TiSn3Se8, isolated sheet, +0.75% in-plane uniaxial strain perpendicular to the shortest lattice vector; hybrid DFT (HSE06); electron affinity χ: 5.71 eV
Nb4W2AgCu [#166]; DFT-PBEsol; D(E) averaged from about 0.2 eV below to about 0.2 eV above EF: 0.901 states/eV per atom; G_VRH: 43.12 GPa; Young's modulus (Voigt–Reuss–Hill average): 121.0 GPa; elastic tensor component C11: 281.9 GPa; elastic tensor component C12: 180.7 GPa; elastic tensor component C13: 161.1 GPa
ZnTe [#136]; SCAN0; calculated Eg: 3.23 eV; vs expt.: ZnTe (F-43m): band gap = 2.28 eV (298 K)
Na2HI [#123]; PET-MAD-S 1.6+D3(BJ) (machine-learned potential); elastic tensor component C44: 7.36 GPa; Hill-averaged Poisson ratio: 0.253; polycrystalline longitudinal sound velocity: 3.681 km s⁻¹; polycrystalline shear wave velocity: 2.117 km s⁻¹; θD from elastic constants: 234.4 K
Mg7S2Se2Te3 [#160]; DFT (r2SCAN); conduction-band effective mass: 0.24 m₀
Ba2Cu6In [#164], in the Ba2Ag6In lattice; HISS; calculated Eg: 0.00 eV
Na2CdZnF6 [#225]; hybrid DFT (HSE06); calculated direct band gap: 4.889 eV
Ti5Mo4Al [#123]; DFT-PBEsol; D(E) averaged from about 0.2 eV below to about 0.2 eV above EF: 1.334 states/eV per atom
W3CrB4 [#44], uniaxial strain ε = -0.75% along [100]; MS-B86bl; D(E) averaged from about 0.2 eV below to about 0.2 eV above EF: 0.394 states/eV per atom
Zr5SnSi2 [#140]; DFT (r2SCAN); V/N: 20.4 Å^3/atom
TaTi5Fe4Cu2 [#139]; DFT (r2SCAN); V/N: 13.5 Å^3/atom
ZrNbAg12Sb2 [I4/mmm]; hybrid DFT (HSE06); D(E) averaged from about 0.4 eV below to about 0.4 eV above EF: 0.476 states/eV per atom